Simulation summary

We ran transition-state theory on r2SCAN+rVV10 on the reaction Si-N + HF → Si-F + H-N of one molecule with one Si-N bond in hydrogenated amorphous silicon carbonitride (SiCN:H) with 39% H (modelled as Si36N22C28H54) (at one 1.72 Å bond picked as typical, with the attacked Si bonded to 3 N and 1 C, and the leaving N to 1 H and 2 Si at angles of 118° and 128° to the bond) (remark: not checked against measurements; the glass is a bond-switching model; other bonds change too; the highest of 3 saddles; rough, as the saddle's unstable mode wasn't resolved; a higher saddle may lie on the way; no tunnelling or back reaction) and found that its log₁₀ A (pre-exponential factor A in s⁻¹, with zero-point correction, 900 °C) is 10.7.